Calculated properties

Formula & Space group & Theory & Result \\
\hline
KLiScBr5 & C2/c & r2SCAN + SOC & valence spin splitting 0.00 meV; valence spin splitting coefficient α 0.00 eV Å; conduction spin splitting 0.00 meV; conduction spin splitting coefficient α 0.00 eV Å \\
Ag$_{2}$CdSnTe$_{4}$ & I$\bar{4}$2m, no. 121 & r2SCAN+rVV10 & mean Bader basin volume (Ag) 25.3 Å³; mean Bader basin volume (Cd) 24.9 Å³; mean Bader basin volume (Sn) 26.6 Å³; mean Bader basin volume (Te) 41.1 Å³ \\